Simulation summary

Q: What does HSE give for AuAlGeSe4 [I-4] (on the lattice of AuAlSiSe4)?
A: The calculated E_g^dir is 1.929 eV, the G_VRH is 22.26 GPa, the Young's modulus (Voigt–Reuss–Hill average) is 57.07 GPa, the c11 is 61.77 GPa, the c12 is 30.04 GPa and the c13 is 36.14 GPa.

Task: estimate the HSE result for Cu2HgSnSe2S2 [Fmm2] (+1.6% biaxial strain in the (001) plane, other dimensions held).
Answer: calculated E_g^dir 0.519 eV

Q: What does HSE give for Pb4CdSe3Te2 [R-3m]?
A: The calculated E_g^dir is 1.123 eV and the hole eff. mass (directional harmonic avg.) is 0.230 m₀.

Q: What does HSE give for SnPt2S3Se3 [Cm]?
A: The calculated E_g^dir is 1.266 eV.

Task: estimate the EV93 result for SrH2F4 [Fddd] (on the lattice of CaH2F4).
Answer: calculated E_g^dir 8.860 eV

Task: estimate the HSE06@PBE result for PbSb2O6 [P-31m].
Answer: calculated E_g^dir 3.479 eV

Measurements on ZrS3 (ZrSe3 type, P21/m) at ambient pressure find a smallest direct gap of 2.57 eV (single crystal, E perpendicular to b, optical absorption).
Task: estimate the HSE06+D3(BJ) result for ZrS3 [Cmcm] (at 4.5 GPa).
Answer: calculated E_g^dir 1.588 eV

In experiments on unstrained Ag2ZnSiS4 (monoclinic, Pc), the band gap is 3.28 eV (direct).
Task: estimate the HSE result for Ag2ZnSiS4 [Pc] (+1.5% uniaxial strain along [001]).
Answer: calculated E_g^dir 3.057 eV, hole eff. mass (directional harmonic avg.) 0.885 m₀, elastic strain energy 0.763 meV per atom and uniaxial stress (tension positive) 0.844 GPa

Task: estimate the HSE result for SnPbMg2Se2Te2 [P3m1] (-2% biaxial strain in the (0001) plane).
Answer: calculated E_g^dir 2.081 eV, 50th-percentile optical transition energy 4.600 eV, elastic strain energy 5.762 meV per atom and average in-plane stress (σ_xx + σ_yy)/2 (tensile > 0) -1.522 GPa

Task: estimate the B1WC result for K2Se5 [C2/m].
Answer: calculated E_g^dir 1.937 eV

Experimentally, unstrained Al2Se3 (wurtzite, P63mc) has a band gap of 3.1 eV (298 K).
Task: estimate the r²SCAN result for Al2Se3 [Pna21] (+1.6% uniaxial strain along [100], other dimensions held).
Answer: calculated E_g^dir 1.449 eV

Q: What does r²SCAN+D3(BJ) give for C2H4FNS [P-1] (at 2 GPa)?
A: The calculated E_g^dir is 3.124 eV.